Rb4Bi3UTe8 (space group R-3m, #166)
functional: r2SCAN+rVV10
energy above the convex hull: 4 meV atom⁻¹
energy of cohesion: 3.17 eV/atom
mass per unit volume: 6.01 g cm⁻³
formation energy with SOC: -0.799 eV/atom

Ru2AlSi (space group Fm-3m, #225)
functional: DFT-r2SCAN
real part of the relative permittivity at 633 nm: 4.5
optical dielectric constant (imaginary part, 633 nm): 3.5